First-principles data

| compound | space group | system | method | surface energy γ [J m⁻²] |
|---|---|---|---|---|
| RbNaTlBi | R3m | (11-20) surface, 7.9 Å film | PBEsol | 0.23 |